Calculated properties

r²SCAN+rVV10 run on GaLiSi2SeS(0001) surface [P-3m1] finished: surface energy = 0.13 J/m²